## C15H15N5O2 (space group P-1)
r2SCAN+rVV10 results
enthalpy of formation: 0.01 eV/atom